Computed values

r²SCAN+U run on santarosaite (CuB2O4) (remark: not an altermagnet, but too close in energy to one to be ranked) finished: spin polarisation of a current along its best direction = 0.00 %, largest altermagnetic splitting = 0.00 eV, mean altermagnetic splitting = 0.000 eV
r²SCAN+U run on MnVF7 (C2/m) (remark: not an altermagnet) finished: spin polarisation of a current along its best direction = 0.00 %, largest altermagnetic splitting = 0.00 eV, mean altermagnetic splitting = 0.000 eV
r²SCAN+U+rVV10 run on K4AgCuSiF12 (P2/m) (remark: not an altermagnet) finished: spin polarisation of a current along its best direction = 0.00 %, largest altermagnetic splitting = 0.00 eV, mean altermagnetic splitting = 0.000 eV
r²SCAN+U run on CuNi2O3 (C2/c) (remark: not an altermagnet) finished: spin polarisation of a current along its best direction = 0.00 %, largest altermagnetic splitting = 0.00 eV, mean altermagnetic splitting = 0.000 eV
DFT (r2SCAN) run on Ba4Mn2TaSbO11F (Cmc21) (remark: not an altermagnet) finished: spin polarisation of a current along its best direction = 0.00 %, largest altermagnetic splitting = 0.00 eV, mean altermagnetic splitting = 0.000 eV
DFT (r2SCAN) run on Tb4FeNi3C3 (Ama2) finished: spin polarisation of a current along its best direction = 4 %, largest altermagnetic splitting = 0.47 eV, mean altermagnetic splitting = 0.049 eV
DFT (r2SCAN) run on Mn4Ni3PdCu8 (P4/mmm) finished: spin polarisation of a current along its best direction = 37 %, largest altermagnetic splitting = 0.68 eV, mean altermagnetic splitting = 0.104 eV, lead of the best altermagnetic order over the best other = 52.2 meV per magnetic atom
r²SCAN+U run on CoSbO4 (P2/c) (remark: not an altermagnet) finished: spin polarisation of a current along its best direction = 0.00 %, largest altermagnetic splitting = 0.00 eV, mean altermagnetic splitting = 0.000 eV
r²SCAN+U+rVV10 run on KV2I6 (C2/m) (remark: not an altermagnet) finished: spin polarisation of a current along its best direction = 0.00 %, largest altermagnetic splitting = 0.00 eV, mean altermagnetic splitting = 0.000 eV
DFT (r2SCAN) run on TbFe4Ge2 (P4_2/mnm) finished: spin polarisation of a current along its best direction = 0.00 %, largest altermagnetic splitting = 0.00 eV, mean altermagnetic splitting = 0.000 eV, lead of the best altermagnetic order over the best other = -60.3 meV per magnetic atom
DFT (r2SCAN) run on SrMoN2 (Pna21) (remark: not an altermagnet) finished: spin polarisation of a current along its best direction = 0.00 %, largest altermagnetic splitting = 0.00 eV, mean altermagnetic splitting = 0.000 eV